First-principles data

1. Ca5Mg3C16 in Fmmm: PET-OMAD-S (machine-learned potential) ΔH_f 0.3 eV/atom
2. platinum digermanide (PtGe2) in Pnnm: r2SCAN+SOC (remark: doubtful: it includes the strain energy of another functional's geometry) ΔH_f -0.3 eV/atom
3. tetragonal calcium titanate: DFT-PBEsol ΔH_f -3.2 eV/atom [experiment: CaTiO3 (Pnma): formation enthalpy -1660.6 kJ/mol (298 K)]
4. ordered Cd0.25Zn0.75S0.75Te0.25 in Cm: PET-MAD-S 1.6+D3(BJ) (machine-learned potential) ΔH_f -0.8 eV/atom
5. Bi3SbGa2Te9 in Cm: r2SCAN+rVV10 ΔH_f -0.2 eV/atom
6. InGa2TeSe2 in Cm: MACE-MPA-0+D3(BJ) (machine-learned potential) ΔH_f -0.5 eV/atom
7. IrNiSe4 in C2/m, sheet, 1 layer: rev-vdW-DF2 (remark: doubtful: it includes the strain energy of another functional's geometry) ΔH_f -0.1 eV/atom
8. Sr12Ag2MgIn in Cmmm: optPBE-vdW (remark: doubtful: it includes the strain energy of another functional's geometry) ΔH_f -0.1 eV/atom
9. YSc3In2N6 in C2: PET-OMat-S (machine-learned potential) ΔH_f -1.2 eV/atom
10. V3WRh8 in C2/m: DFT-HSE06 (remark: doubtful: it includes the strain energy of another functional's geometry) ΔH_f -0.3 eV/atom
11. La2IrRu2Ni in C2/m: vdW-DF-C09 (remark: doubtful: it includes the strain energy of another functional's geometry) ΔH_f -0.3 eV/atom
12. ordered BaSe1.5S0.5 in P1: DFT-PBEsol ΔH_f -1.4 eV/atom
13. RbCrSe2 in R-3m: DFT-PBEsol ΔH_f -0.8 eV/atom
14. NbWMo2C2 in P21: SevenNet-l3i5 (machine-learned potential) ΔH_f -0.2 eV/atom
15. Pt4Zn3Au in Fmm2: PET-OMAD-S (machine-learned potential) ΔH_f -0.3 eV/atom
16. Hf3Ti3VN7 in R3m: DFT-r2SCAN ΔH_f -1.8 eV/atom
17. AuAg4Sn in Amm2: AM05 (remark: doubtful: it includes the strain energy of another functional's geometry) ΔH_f 0.0 eV/atom
18. ordered PbS0.2Te0.6Se0.2 in Imm2: SevenNet-l3i5 (machine-learned potential) ΔH_f -0.4 eV/atom
19. NbMo4WCN5 in Pm: PET-MAD-S 1.6 (machine-learned potential) ΔH_f -0.5 eV/atom
20. Pt3TeS5 in Cm: r2SCAN+D3(BJ) ΔH_f -0.5 eV/atom
21. BeAg2SiTe4 in I-4: DFT-HSE06 ΔH_f -0.3 eV/atom
22. bulk Janus 2H-MoSSe, nanosheet, 1L nanosheet: SCAN (remark: doubtful: it includes the strain energy of another functional's geometry) ΔH_f -0.8 eV/atom
23. Ba2UNiO6 in Fm-3m: DFT-r2SCAN ΔH_f -2.9 eV/atom
24. MgHf4N5 in I4/m: DFT-PBEsol ΔH_f -1.9 eV/atom